Calculations on tetragonal Hf₂Ge (I4/mcm) (+1.5% shear strain between [001] and [110]) with r²SCAN (remark: without LO-TO splitting) yield a highest-frequency Γ mode without LO–TO splitting of 251 cm⁻¹.